Simulation summary

Within HSE06, W on Ga's site with added H near the interface of amorphous Al2O3 on β-Ga2O3(-201) (2.3 Å into the β-Ga2O3 from interface 1) (remark: one site in one model; the passivant doesn't stay bonded at the defect; its depth differs with its charge; not checked against measurements) is found to have a binding energy (positive if bound) relative to interstitial H 4.3 Å into the β-Ga2O3 (Fermi level at the VBM of β-Ga2O3) of -0.02 eV, a binding energy (positive if bound) relative to interstitial H 4.3 Å into the β-Ga2O3 (Fermi level at mid-gap of β-Ga2O3) of -0.02 eV and a binding energy (positive if bound) relative to interstitial H 4.3 Å into the β-Ga2O3 (Fermi level at the CBM of β-Ga2O3) of 0.20 eV.